Simulation summary

Compound & Symmetry & System & Theory & Remark & Result \\
\hline
ZrCo7 & P-6m2 & - & MACE-MPA-0 (machine-learned potential) & - & arithmetic mean of the Voigt and Reuss shear moduli 55.28 GPa; aggregate Young's modulus Y (VRH) 150.8 GPa; elastic stiffness constant C11 257.3 GPa; elastic stiffness constant C12 168.8 GPa; elastic stiffness constant C13 121.7 GPa; elastic stiffness constant C33 330.3 GPa \\
C4H10O & P1 & under 1.5 GPa pressure & rVV10 & - & calculated electronic band gap 5.90 eV \\
La-Lu-Co-Sn compound La3LuCo4Sn2 & Amm2 & - & PET-OMat-S (machine-learned potential) & - & lowest Γ-point phonon frequency excluding acoustic modes (imaginary reported as negative) 45.98 1/cm \\
Ta-W-Co compound Ta2WCo5 & Pmmm & under 4 GPa pressure & DFT-r2SCAN & - & electronic DOS in a window of about ±0.2 eV centered on the Fermi energy 0.845 states/eV per atom \\
titanium ruthenium platinum silicide Ti3RuPt2Si3 & P3m1 & - & MACE-MPA-0 (machine-learned potential) & - & elastic stiffness constant C44 19.36 GPa; Poisson's ratio (Hill) 0.398; polycrystalline longitudinal sound velocity 4.740 km s⁻¹; polycrystalline transverse sound velocity 1.952 km s⁻¹; Debye temperature from elastic constants 255.4 K \\
Y-Pt-Pb-Ga compound Y2Pt4PbGa & P312 & - & DFT-r2SCAN & - & ΔH_f -1.01 eV/atom \\
palladium silver fluoride PdAgF4 & C2/m & - & DFT-r2SCAN & - & volume per atom 14.6 A^3/atom \\
Sc6AsN5 & P31m & (0001) in-plane biaxial strain of -0.5% & DD-r2SCANH & - & calculated electronic band gap 3.01 eV \\
Nb4MnRu & Pmmn & - & DFT-PBEsol & - & volume per atom 15.6 A^3/atom \\
barium strontium niobium oxide Ba3SrNb2O9 & P-3m1 & under +6.75% shear between [0001] and [11-20] & DFT-HSE06 & - & calculated direct band gap 4.348 eV \\
STO & Amm2 & - & DFT-HSE06 & doubtful & hole effective mass m_h* harmonically averaged over directions 1.103 m₀ \\
KBrF2 & R-3m & - & RPA@r2SCAN & - & ΔH_f -1.87 eV/atom \\